DFT results

## freestanding polar orthorhombic (Pmn2_1) HfO2 (101) slab with 6 cation layers, Miller indices referred to the 3.4 × 5.1 × 3.8 Å cell, 1 H2O per face per 26 Å² surface cell, face labels follow the polarization of the film as cut
HSE06 on r²SCAN+rVV10 geometries results
remark: not checked against measurements; the film left that phase as it relaxed, and what it became depends on the search; sensitive to the arrangement of H
vacuum level at the polarization's positive face minus that at its negative face: -0.34 eV